optB86b-vdW gives the (100) surface of SrCaSi₄ [I-4m2, tetragonal] (t_film = 10.8 Å) (remark: doubtful: it includes the strain energy of another functional's geometry) a surface formation energy of 0.98 J m⁻².
PBEsol+SOC predicts that the (100) surface of SmMnSi [P4/nmm] (3.9 Å film) has a surface formation energy of 1.48 J m⁻².
EAM (force field) predicts that the (100) surface of CoAg₃Cu₂ [C2/m, monoclinic] (t_film = 12.3 Å) has a surface formation energy of 1.23 J m⁻².
PBEsol predicts that the (110) surface of NiTaO4 [I41md] (7.0 Å film) has a surface formation energy of 1.00 J m⁻².